First-principles data

When the dipolar dissociation (DD) channel e⁻ + V(SH)3 → [SH]⁻ + [V(SH)2]⁺ + e⁻ (gas phase) is calculated with CCSD(T)//ωB97X-D3(BJ) (remark: not checked against measurements; some of this molecule's thresholds have a large triples correction), the thermochemical threshold at 0 K is 8.72 eV.
We ran HSE06 on r²SCAN geometries on an O atom (bonded to 1 In and 2 Zn; 2.68 Å from the defect) at an O vacancy holding one H (charge -1; as H on metal; the missing O was bonded to 2 In and 2 Zn; nearest metals Zn at 1.8 Å, In at 2.0 Å, In at 2.3 Å, Zn at 2.4 Å and Zn at 3.3 Å) in a-In-Zn-O (cation ratio In:Zn = 1:3) (remark: such values missed their lab check; a learned potential made the glass; it may ionize in a larger cell; metals trap two of the electrons, and in HSE06 such forms are almost never as stable as charge +1) and found that its nuclear quadrupole coupling constant C_Q of ¹⁷O is 4.54 MHz.
We ran PBEsol on r²SCAN geometries on Ni incorporated on the N sublattice (Ni_{N}) in tungsten mononitride [Pm-3m] (remark: not checked against measurements) and found that its solution energy of Ni relative to bulk Ni and N2 is 2.96 eV.
When the reaction N(g) → N(surface) on initially unpassivated ruthenium (0001) surface with nitrogen adsorbed to an areal density of 1.3 atoms/nm² (0.76 nm² cell) is calculated with rev-vdW-DF2//r²SCAN+rVV10 (remark: r2SCAN+rVV10 missed its lab check), the average reaction energy from zero to this coverage is -6.42 eV.
We ran rev-vdW-DF2 on solid Rh2(C11H19N2)4 (C11H19N2 has SMILES CC(C)(C)c1cc(C(C)(C)C)[n-]n1) (molecular crystal, space group C2/c, 2 formula units per primitive cell) and found that its average Rh-N bond distance is 2.059 Å, its mean bridged Rh-Rh distance is 2.315 Å, its closest intermolecular H···H contact is 2.14 Å, its minimum intermolecular C–H distance is 2.88 Å and its closest intermolecular C···C contact is 3.52 Å.
When the Cs–Cs pair (neutral atoms, isolated) (lowest electronic state found, relative to the separate atoms) is calculated with scalar-relativistic Hartree-Fock (remark: not checked against measurements), the E_int at R = 3.75 Å is 0.527 eV and the E_int at R = 4 Å is 0.350 eV.
We ran B2GP-PLYP-D3(BJ)//ωB97X-D3(BJ) on gaseous FeOCl⁺ (quintet, cation of: chlorooxoiron) (remark: the triplet is spin-contaminated, so the true gap may differ much; spin-contaminated) and found that its spin-state splitting E_triplet − E_quintet (no ZPE) is 0.45 eV.
When the gas-phase ion-pair formation e⁻ + YH(OEt)2 → Y(OEt)2⁺ + H⁻ + e⁻ is calculated with PBE0-D3(BJ)//ωB97X-D3(BJ) (remark: not checked against measurements), the thermochemical threshold at 0 K is 7.55 eV.